DFT results

| Crystal | Symmetry | Case | Method | Remark | Result |
|---|---|---|---|---|---|
| 4H-SiC | P63mc | Ir dopant on a Si site, 4H polytype, charge -2, spin 3/2, on the hexagonal site of Si, about C3v symmetry, nucleus: C with 3 Si at 1.82 to 1.83 Å and 1 Ir at 2.08 Å, 2.08 Å from the atom with the most spin | r2SCAN on HSE06 geometries | in a test radical the isotropic part was over 25% off the all-electron value | isotropic ¹³C hyperfine coupling a 7.64 MHz; axial ¹³C hyperfine coupling b (A∥ = a + 2b) 3.03 MHz |
| diamond (C) | - | Se substitutional, charge -1, spin 1/2, about Cs symmetry, nucleus: C with 4 C at 1.53 to 1.57 Å, 3.07 Å from the atom with the most spin, mean of 2 alike | DD-PBE0 on HSE06 geometries | this charge is never the stable one; probably depends on the cell's size | isotropic ¹³C hyperfine coupling a 31.8 MHz; axial ¹³C hyperfine coupling b (A∥ = a + 2b) 0.82 MHz; net spin on the atom (in its Voronoi cell) 0.010 electrons |